Crystal & System & Method & Remark & Overall ESR hyperfine broadening from In, Ga and H nuclei (standard deviation σ) [mT] & Overall ESR hyperfine broadening from In, Ga and H nuclei (standard deviation σ, single dominant nucleus excluded) [mT] & Normalized participation ratio of the spin density (~170-atom cell) \\
\hline
low-density amorphous structure of InGaZnO4 at 5.24 grams per cubic centimetre & O vacancy (charge +1; the missing O was bonded to 1 Ga and 2 Zn; nearest metals Ga at 1.8 Å, Zn at 2.0 Å, Zn at 2.2 Å, Zn at 3.0 Å and Ga at 3.6 Å) & r²SCAN & not checked against measurements; a learned potential made the glass; this form is never the stable one in HSE06 & 54.6 & 9.3 & 0.044 \\